Simulation summary

In2Ni4ScLa [P-6m2] | HSE06 | heat of formation -0.41 eV per atom
La3In2Al [P-3m1] | MACE-MPA-0 (machine-learned potential) | heat of formation -0.46 eV per atom
ZnTi2Sb3 [P-4m2] | PET-OMAD-S (machine-learned potential) | heat of formation -0.40 eV per atom
Ga4BSb5 [Imm2] | HSE06 | heat of formation -0.07 eV per atom
InGaTeS5 [P1] | WC | heat of formation -0.33 eV per atom
MgSiO3 [C2/m] | r2SCAN | heat of formation -3.03 eV per atom [measured: MgSiO3 (α1): formation enthalpy -1548.9 kJ/mol, or -3.2107 eV/atom (298 K)]
LiCaSb [P4/nmm] | r2SCAN | heat of formation -1.09 eV per atom
GaAl3SrBaO8 [P3] | r2SCAN | heat of formation -3.11 eV per atom
Cu2HfBr6 [R-3] | r2SCAN | heat of formation -1.14 eV per atom
ReMoSi [P-62m] | r2SCAN | heat of formation -0.21 eV per atom
Al6Ga3Zr2Hf [Fmmm] | LDA (remark: doubtful: it includes the strain energy of another functional's geometry) | heat of formation -0.50 eV per atom
Ga2In2PAs3 [Pmm2] | MS-B86bl | heat of formation -0.27 eV per atom
Sn2SiGe2 [R3m] | r2SCAN | heat of formation 0.12 eV per atom
Ga7P4N3 [R3m] | r²SCAN+SOC (remark: doubtful: it includes the strain energy of another functional's geometry) | heat of formation -0.30 eV per atom
TiSiCSn [R3m] | AM05 | heat of formation 0.58 eV per atom
Ca3As2P [P-62m] | LDA | heat of formation -1.17 eV per atom
Ta2NbWC2 [P3m1] | MS-B86bl | heat of formation -0.44 eV per atom
TiW2RuN2 [Imm2] | PBEsol | heat of formation -0.52 eV per atom
Au4PdY [R3m] | r²SCAN-L | heat of formation -0.52 eV per atom
Cr2MnSe4 [P-1] | WC (remark: doubtful: it includes the strain energy of another functional's geometry) | heat of formation -0.48 eV per atom
In2SnS2Te2 [R3m] | LDA | heat of formation -0.42 eV per atom
HfSH2 [R3m] | PBEsol | heat of formation -0.98 eV per atom
W2RuNi [Pmm2] | LDA | heat of formation 0.04 eV per atom
GaRuAg [Pmmm] | SevenNet-l3i5 (machine-learned potential) | heat of formation 0.11 eV per atom